Computed values

Task: estimate the transition-state theory on HSE06-D3(BJ)//r2SCAN+rVV10 with a CCSD(T) cluster correction result for the etch step (*Si)2(*SiH)SiCl + Cl2(g) → (*Si)2SiCl2 + *SiHCl (Cl2 breaking the Si-Si dimer bond) on Si(100)-(2×1), with one H on each dimer atom (1.18 nm² cell) (remark: r2SCAN+rVV10 missed its lab check on barriers; a lower path may exist).
Answer: log10 r (r in s⁻¹ per free site) from the gas phase at 1 Torr, 25 °C -6.6, log10 r (r in s⁻¹ per free site) from the gas phase at 1 Torr, 250 °C -2.6, log10 r (r in s⁻¹ per free site) from the gas phase at 1 Torr, 600 °C -0.3, log10 of the first-order rate constant in s⁻¹ for reaction of the adsorbed reactant at 25 °C -1.1, log10 of the first-order rate constant in s⁻¹ for reaction of the adsorbed reactant at 250 °C 4.6 and log10 of the first-order rate constant in s⁻¹ for reaction of the adsorbed reactant at 600 °C 7.7